DFT results

ordered Ba3Mg0.5Zn0.5O4 [R32, rhombohedral] was studied in r²SCAN+rVV10, where its enthalpy of formation equals -2.66 eV/atom. LaB2C2 [I4/mcm, tetragonal] was studied in LAK, where its enthalpy of formation equals -0.53 eV/atom. Sc2Rh4Cu2B [I4/mmm, tetragonal] was studied in MS1 (remark: doubtful: it includes the strain energy of another functional's geometry), where its enthalpy of formation equals -0.70 eV/atom. W2Ge3 [I4/mmm, tetragonal] was studied in PET-OMat-S (machine-learned potential), where its enthalpy of formation equals 0.25 eV/atom. Within DFT (r2SCAN), CdZn4S4Se [R3m] is found to have an enthalpy of formation of -0.90 eV/atom. Within r²SCAN+SOC, Na2SnH6 [Fm-3m, cubic] is found to have an enthalpy of formation of 0.10 eV/atom. Within vdW-DF2, YAlO3 [P63cm, hexagonal] is found to have an enthalpy of formation of -3.69 eV/atom. In the lab, YAlO3 (perovskite, Pnma) shows a formation enthalpy of -1813.4 kJ/mol (298 K). Within rVV10, ordered HgSe0.5S0.5 [C2/m, monoclinic] (remark: doubtful: it includes the strain energy of another functional's geometry) is found to have an enthalpy of formation of -0.06 eV/atom.